Formula	Case	Theory	Remark	Result
the reaction Mo(N(CH3)2)4* + H* → Mo(N(CH3)2)3* + HN(CH3)2* on Mo(321)	-	RPBE//rev-vdW-DF2	this method puts whole depositions too far uphill	reaction energy (each species adsorbed separately) -1.29 eV
the reaction cyclo[C(C(C)(CH3))CHCHC(CH3)CHCH]* + O* → cyclo[C(C(C)(CH3))CHCHC(CH2)CHCH]* + OH* on Ru(0001)	-	optB88-vdW//rev-vdW-DF2	not checked against measurements	reaction energy (each species adsorbed separately) 0.48 eV
reaction Rh(hfac)* → Rh(CF3C(O)CC(CF3)O)* + H* on Rh(211)	hfac: hexafluoroacetylacetonate	optB88-vdW//rev-vdW-DF2	this method puts whole depositions too far uphill	reaction energy (each species adsorbed separately) 0.10 eV
hydroxylated (101) surface of α-cristobalite SiO2, 4.9 OH nm⁻², all single silanols	reaction Ga-O-H* + Hf(NMe2)4 → Ga-O-Hf(NMe2)3* + HNMe2 (next cycle's ligand exchange; following O-H* + GaMe3 → O-GaMe2* + CH4 and then O-GaMe2* + H2O → O-GaMe(OH)* + CH4 and then O-GaMe(OH)* + H2O → O-Ga(OH)2* + CH4; the grafted Ga is bonded to one O and one OH of the surface), 1.63 nm² surface cell	rev-vdW-DF2//r2SCAN+rVV10	not checked against measurements	reaction energy (from the separated reactants to the separated products, at the best site found) -1.60 eV